tetragonal ordered In$_{0.25}$Sc$_{0.25}$Al$_{0.5}$N in I$\bar{4}$m2, using the YScAl$_2$N$_4$ cell parameters | v2-sregTM | conduction-band effective mass: 0.20 m₀
monoclinic C$_{12}$H$_8$O$_2$S in C2/c, at a pressure of 1 GPa | r2SCAN+D3(BJ) | conduction-band effective mass: 3.15 m₀
tetragonal KCuBi$_2$O$_2$S$_2$ in P$\bar{4}$m2 | r2SCAN+D3(BJ) | conduction-band effective mass: 0.24 m₀
tetragonal ordered TiSi$_{0.5}$Ge$_{0.5}$O$_4$ in I$\bar{4}$m2 | PBEsol+U | conduction-band effective mass: 3.04 m₀
C20H17ClN2O4 in P1, at 4 GPa | HSE06+D3 (remark: doubtful) | conduction-band effective mass: 4.02 m₀
rhombohedral Na$_2$AgTlF$_6$ in R3, at a pressure of 5 GPa | SG4 | conduction-band effective mass: 0.57 m₀
trigonal CdZn$_5$Se$_2$Te$_4$ in P3m1 | SCAN | conduction-band effective mass: 0.10 m₀
HfSi2O6 in C222, at 10 GPa | r2SCAN | conduction-band effective mass: 0.59 m₀